Simulation summary

cubic Y2O3 (space group Ia-3), Ca on Y's site next to a vacancy of O, charge -1, on the Y site with 6 O at 2.28 Å, atom: Y with 5 O at 2.22 to 2.37 Å, 2.3 Å from the defect / r2SCAN ΔSCF (remark: such values missed their lab check, which had only other elements) / core-level Y 3d binding-energy shift (relative to the same site in the perfect crystal) -0.96 eV / core-level Y 3d binding-energy shift (relative to the mean over Y's sites in the perfect crystal) -0.99 eV / initial-state part of the Y 3d shift (relative to the same site in the perfect crystal) -0.37 eV / final-state (screening) part of the Y 3d shift (relative to the same site in the perfect crystal) -0.59 eV
a-SiO₂ (normal density, bond-switching model), reaction Si-O + H2 → Si-H + H-O of one molecule with one Si-O bond, in the product state after cleavage of one typical Si–O bond (length 1.62 Å, Si–O–Si angle 127°, Si center bound to 4 O, departing O to 2 Si) / r2SCAN+rVV10 (remark: the glass is a bond-switching model) / distance from the attacked Si to the leaving O 3.28 Å / distance from the attacked Si to the molecule's attacking H 1.46 Å / distance from the molecule's attacking H to the transferred H 2.27 Å / distance from the leaving O to the transferred H 0.97 Å
substrate-free Hf₀.₅Zr₀.₅O₂ film with a thickness of 8 cation layers, cut parallel to the (011) plane of the polar Pca21 crystal, polar axis c, Hf and Zr in alternate planes, with 1 × (O replaced by N on the positive face and H⁺ added on the negative face) per 37 Å² cell / r2SCAN+rVV10 (remark: not checked against measurements; the bare film is only metastable; sensitive to the arrangement of H) / change in ionisation energy from the bare film (from the bulk band edge, mean of both faces) 0.00 eV
O vacancy near the Al₂O₃/Ga-terminated GaAs(001) interface, 0.1 Å into the amorphous Al2O3 from interface 2, the lower cation-terminated (001) face of GaAs against Al2O3, at a site bonded to 1 Al + 2 Ga / TASK (remark: one site in one model; shallow levels aren't counted; a lower structure may be missing) / stable charge with the Fermi level at the VBM of GaAs 2 e / stable charge with the Fermi level at the CBM of GaAs -1 e
Si(111) surface with each topmost Si atom bonded to one H atom, etch step (*Si)Si(OH)3 + H(g) → *Si• + SiH(OH)3(g) (H• breaking the last Si-Si back bond), 1.15 nm² slab model / HSE06-D3(BJ)//r2SCAN+rVV10 (remark: a state is metallic, and so sensitive to the k-mesh; its electronic state is in doubt; its k-points omit Γ, so the gap may be too wide) / calculated gap of the thin slab with its surface states (at the transition state) 0.02 eV
the first intermediate in the aqueous cleavage of the Ge-Si bond of Ge(SiH3)2(OH)-SiH3 (a cluster model of SiGe) by water (helped by NH3), 3 further explicit waters, etchant at 1 mol/L, associative path; at this point: adduct / ωB97M-V/SMD//B3LYP-D4 / Ge-Si Wiberg bond order (bond to the leaving group) 0.97 / intrinsic atomic orbital charge on the central Ge 0.32 e / intrinsic atomic orbital charge on the leaving Si 0.43 e
α-Al2O3 (space group R-3c), Ca on Al's site next to Zr on Al's site, in its lowest form at each charge / DD-r2SCAN (remark: not checked against measurements) / relaxation volume (charge -1, Fermi level at the valence band top) 25.1 Å³ / relaxation volume (charge -1, Fermi level at the conduction band bottom) 17.1 Å³
Ga_Al defect near the Al₂O₃-on-Al₀.₂₅Ga₀.₇₅N(0001) interface, 1.2 Å deep in a-Al₂O₃ on N-face Al₀.₂₅Ga₀.₇₅N (0001̄), interface 2, 1 N + 4 O neighbours / r²SCAN (remark: one site in one model; shallow levels aren't counted) / stable charge across the gap of Al0.25Ga0.75N 0.00 e
dissociation of SiBr₂* into SiBr* and Br* on the Si-terminated NbSi₂(101̄2) surface precovered with 15.6 Si atoms/nm², lateral cell area: 1.53 nm² / RPBE//rev-vdW-DF2 (remark: the layer has a lower arrangement that the search missed; the surface itself rearranges; the layer is metastable) / energy of the transition state relative to the gas-phase reactant -1.15 eV / energy of the transition state less that on the clean surface, both relative to the gas 0.01 eV
ZnO (space group P63mc), wurtzite structure, in compression along [2-1-10], other stresses relaxed / r²SCAN (remark: past the first instability in r2SCAN) / distance between the Zn-O neighbours that the load stretches most (at 26% compressive strain) 1.959 Å / distance between the Zn-O neighbours that the load stretches most (at 28% compressive strain) 1.958 Å / distance between the Zn-O neighbours that the load stretches most (at 30% compressive strain) 1.962 Å
antiferrodistortive strontium titanate, W atom occupying a Ti lattice site, charge +1, spin 1/2, about C1 symmetry, nucleus: Ti with 6 O at 1.88 to 2.03 Å, 3.95 Å from the atom with the most spin / r2SCAN on HSE06 geometries (remark: some of the distortion may be the host's own) / net spin on the atom (in its Voronoi cell) 0.070 electrons
Zn on Se's site in free-standing monolayer 2H-WSe2 / rev-vdW-DF2 (remark: such values missed their lab check) / transition level above valence band (+1/0) 0.13 eV / transition level below conduction band (+1/0) 1.47 eV / transition level relative to the vacuum level (+1/0) -5.19 eV / transition level above valence band (0/-1) 1.16 eV / transition level below conduction band (0/-1) 0.44 eV / transition level relative to the vacuum level (0/-1) -4.15 eV